Simulation summary

## InGaZnO₄ (amorphous), Ga atom (bonded to 4 O; 3.99 Å from the defect) at interstitial H (charge -1; as H on metal; nearest metals Ga at 1.8 Å, In at 2.0 Å, Zn at 2.3 Å, Ga at 2.9 Å and In at 3.2 Å)
HSE06 on r2SCAN geometries results
remark: such values missed their lab check; a learned potential made the glass; usually not the lowest form at this charge; includes a lasting rearrangement of the glass
NQCC C_Q for Ga-71: -14.3 MHz